Computed values

| Formula | Space group | System | Method | Result |
|---|---|---|---|---|
| ordered CuInSe₁.₇₅S₀.₂₅ | Imm2, No. 44 | - | r2SCAN | largest In–ligand distance in the first coordination shell 2.619 Å |
| In₂Se | Fmm2, No. 42 | at 1.5 GPa | PBEsol | largest In–ligand distance in the first coordination shell 3.068 Å; volumetric strain -5.721 % |
| ordered In₀.₄Al₀.₆As₀.₆Sb₀.₄ | Imm2, No. 44 | - | HSE06 | largest In–ligand distance in the first coordination shell 2.764 Å |
| In3GaAs2Sb2 | Fmm2 | -1.5% biaxial strain in the (001) plane | PBEsol | largest In–ligand distance in the first coordination shell 2.771 Å; strain component in the direction normal to (001) 1.583 % |
| ordered In₀.₅Al₀.₅P₀.₂₅As₀.₇₅ | Cmm2, No. 35 | -1.5% biaxial strain in the (001) plane | HSE06 | largest In–ligand distance in the first coordination shell 2.602 Å; strain component in the direction normal to (001) 1.519 % |
| In₄GaAlAs₆ | Cm, No. 8 | -1.6% biaxial strain in the (001) plane | r2SCAN | largest In–ligand distance in the first coordination shell 2.624 Å; strain component in the direction normal to (001) 1.056 % |
| ordered In₀.₈₇₅Al₀.₁₂₅Sb | Amm2, No. 38 | -2% uniaxial strain along [010] | HSE06 | largest In–ligand distance in the first coordination shell 2.859 Å; average lateral strain 0.518 % |
| BaIn₂O₄ | P2₁/m, No. 11 | +0.8% biaxial strain in the (100) plane | r2SCAN | largest In–ligand distance in the first coordination shell 2.269 Å; strain component in the direction normal to (100) -0.529 % |